GGA-PBEsol run on Si3GeSn2 [P1], neutral tin monovacancy (V_Sn) (site 3 of 4), 24-atom cell finished: mean outward shift of the defect site's first shell of neighbours = -0.365 Å, largest shift of a host atom = 0.773 Å
PBE+D3(BJ) run on Pt3SSe5 [P3m1], neutral antisite selenium on the sulfur sublattice (Se_S), 36-atom cell finished: mean outward shift of the defect site's first shell of neighbours = 0.040 Å, largest shift of a host atom = 0.091 Å
GGA-PBEsol run on ordered ZnS0.5Se0.5 [P3m1], neutral zinc monovacancy (V_Zn) (next to 1 S and 3 Se), 36-atom cell finished: mean outward shift of the defect site's first shell of neighbours = -0.173 Å, largest shift of a host atom = 0.202 Å
GGA-PBE run on ordered InP0.5As0.5 [P-4m2], neutral antisite indium on the arsenic sublattice (In_As), 32-atom cell finished: mean outward shift of the defect site's first shell of neighbours = 0.111 Å, largest shift of a host atom = 0.137 Å
GGA-PBEsol run on Zn2MgO3 [P2_1], neutral oxygen monovacancy (V_O) (site 3 of 3), 24-atom cell finished: mean outward shift of the defect site's first shell of neighbours = -0.183 Å, largest shift of a host atom = 0.226 Å
GGA-PBE run on ScAlO3 [R3c], neutral Al vacancy, 40-atom cell finished: mean outward shift of the defect site's first shell of neighbours = 0.193 Å, largest shift of a host atom = 0.316 Å
GGA-PBEsol run on TiZrHf2N4 [P2/m], neutral titanium monovacancy (V_Ti), 32-atom cell finished: mean outward shift of the defect site's first shell of neighbours = 0.099 Å, largest shift of a host atom = 0.121 Å
GGA-PBE run on ordered In0.4Al0.6Sb [Cm], neutral indium monovacancy (V_In) (site 1 of 2), 30-atom cell finished: mean outward shift of the defect site's first shell of neighbours = -0.443 Å, largest shift of a host atom = 0.531 Å